## CH2C(NH)NH2(ads) on NiSi(111) with Ni/Si termination
rev-vdW-DF2 results
net Bader charge on the adsorbate: -0.71 e
work function change on adsorption (one adsorbate per 1.16 nm²): -0.98 eV
highest harmonic wavenumber of the adsorbate: 3529 cm-1

## Rh(C2H4)2Cp adsorbed on Rh(111) precovered with 1.9 (Cp) per nm², simulation cell of 1.57 nm² in the surface plane
rev-vdW-DF2 results
net Bader charge on the adsorbate: -0.13 e
work function change on adsorption: -0.17 eV
highest harmonic wavenumber of the adsorbate: 3106 cm-1

## ZnMe2 adsorbed on hydroxylated α-Al2O3(0001), with 15.3 bridging OH per nm², not dissociated, surface concentration 0.73E14 cm-2
r2SCAN+rVV10 results
net Bader charge on the adsorbate: -0.02 e
vacuum level shift on adsorption: 0.49 eV

## EtI adsorbed on bare RuO2(110), not dissociated, surface concentration 0.85E14 cm-2
r2SCAN+rVV10 results
remark: the slab's magnetism is unchecked; the slab's magnetism is probably much exaggerated
net Bader charge on the adsorbate: 0.27 e
work function change on adsorption: -0.87 eV
magnitude of the adsorbate's Hirshfeld spin moment: 0.00 μB

## Al(CH3)2Cl2(ads) on NiAl(110) with Al/Ni termination
rev-vdW-DF2 results
net Bader charge on the adsorbate: -0.88 e
work function change on adsorption (one adsorbate per 0.94 nm²): 0.14 eV
highest harmonic wavenumber of the adsorbate: 3012 cm-1

## SiH2N(CH3)2(ads) on the mixed Si–Ti termination of C54-TiSi2(131) (unit cell edges a < b < c)
rev-vdW-DF2 results
net Bader charge on the adsorbate: -0.31 e
work function change on adsorption (one adsorbate per 1.11 nm²): -0.34 eV
highest harmonic wavenumber of the adsorbate: 3002 cm-1

## H adatom on the Mo(110) surface with an initial Cl areal density of 8.9 nm⁻², simulation cell of 1.12 nm² in the surface plane
rev-vdW-DF2 results
remark: the layer rearranges into a higher form than its reference, and a lower one may exist
net Bader charge on the adsorbate: -0.40 e
work function change on adsorption: -0.02 eV
highest harmonic wavenumber of the adsorbate: 1298 cm-1

## atomic O adsorbed on hydroxylated wurtzite ZnO(0001), with 5.6 bridging OH per nm², θ = 0.92 nm⁻²
r2SCAN+rVV10 results
remark: the slab has an unscreened polarization field; a bond of the surface opens
net Bader charge on the adsorbate: -0.65 e
vacuum level shift on adsorption: 0.79 eV
magnitude of the adsorbate's Hirshfeld spin moment: 0.00 μB

## HF adsorbed on a-Si2N2O (1.7 NH2 nm⁻², 3.4 OH nm⁻², 3.4 NH nm⁻²), not dissociated, surface concentration 0.85E14 cm-2
r2SCAN+rVV10 results
remark: one small patch, and a learned potential made the glass; the surface is metastable, as it has a lower form
net Bader charge on the adsorbate: -0.11 e
vacuum level shift on adsorption: 0.22 eV

## H2 adsorption complex on an isolated two-dimensional MoS2 single layer, not dissociated, surface concentration 0.72E14 cm-2
r2SCAN+rVV10 results
net Bader charge on the adsorbate: 0.00 e
vacuum level shift on adsorption: 0.00 eV

## W((CH3)3CN)(N(CH3)2)2 adsorbed on Si-terminated tetragonal WSi2(112)
rev-vdW-DF2 results
net Bader charge on the adsorbate: -0.71 e
work function change on adsorption (one adsorbate per 1.66 nm²): -1.11 eV
highest harmonic wavenumber of the adsorbate: 3035 cm-1

## PCl3 on an a-SiO2 surface with an OH density of 4.1 nm⁻², not dissociated, surface concentration 0.69E14 cm-2
r2SCAN+rVV10 results
remark: one small patch, and a learned potential made the glass; the surface is metastable, as it has a lower form
net Bader charge on the adsorbate: 0.02 e
vacuum level shift on adsorption: -0.06 eV

## 4-methylamino-3-penten-2-one adsorbed on bare Cu(111), not dissociated, surface concentration 1.14E14 cm-2
r2SCAN+rVV10 results
net Bader charge on the adsorbate: -0.05 e
work function change on adsorption: -1.56 eV

## adsorbed Ta(NH2)(HF)F4 species on the N-terminated (10-11) facet of ε-phase TaN
rev-vdW-DF2 results
remark: some starts fell apart, so it may be short-lived
net Bader charge on the adsorbate: -0.76 e
work function change on adsorption (one adsorbate per 1.12 nm²): 0.83 eV
highest harmonic wavenumber of the adsorbate: 3432 cm-1

## SiMe3(OH) adsorbed on bare RuAl(110), not dissociated, surface concentration 1.00E14 cm-2
r2SCAN+rVV10 results
net Bader charge on the adsorbate: 0.00 e
work function change on adsorption: -1.08 eV

## MoCp2 adsorbed on Mo/Si-terminated tetragonal MoSi2(110)
rev-vdW-DF2 results
net Bader charge on the adsorbate: -0.20 e
work function change on adsorption (one adsorbate per 1.61 nm²): -0.54 eV
highest harmonic wavenumber of the adsorbate: 3166 cm-1